Task: estimate the DFT (r2SCAN) result for InGa4As4P [Imm2].
Answer: softest optical mode frequency at q = 0 (negative if unstable) 52.01 cm^-1, mean phonon thermal conductivity κph at a temperature of 300 K 19.14 W/m-K and average lattice thermal conductivity of the isotopically pure crystal at 300 K 19.38 W/m-K